Calculated properties

1. monoclinic ScZr8In (P21/m): r²SCAN theoretical band-gap energy 0.00 eV
2. rhombohedral Li2Sr2BN3 (R-3m): r2SCAN+rVV10 E_f -0.94 eV atom⁻¹
3. hexagonal MnRhP (P-62m): r²SCAN volume 13.4 A^3/atom
4. cubic PuPt2 (Fd-3m): GGA-PBE net spin moment 1.74 Bohr magnetons per atom
5. rhombohedral Sr7Fe2O10 (R-3m): r²SCAN density 4.90 g/cm3, energy above the convex hull of competing phases 98 meV atom⁻¹, atomization energy per atom 5.26 eV atom⁻¹
6. tetragonal Eu3S2F4 (I4/mmm): r²SCAN net spin moment 2.11 Bohr magnetons per atom
7. tetragonal Li3NiOF3 (P4/mmm): r2SCAN+U theoretical minimum vertical gap between the valence and conduction bands 3.52 eV
8. cubic perovskite SrRhO3: r²SCAN largest site-resolved magnetic moment 0.71 Bohr magnetons, saturation magnetization 0.25 T, spin polarization ratio at the Fermi energy (absolute value) 84 %, FM stabilisation energy against the most favourable competing order 16 meV per magnetic atom